compound, space group, system, functional, electron affinity (EA) [eV]
Na3ErCl6, P21/c, "(010) face, 7.3 Å film", DFT-PBEsol, 6.06
InAl2As2Sb, I-4m2, "(100) surface, 8.5 Å film", HSE03, 3.94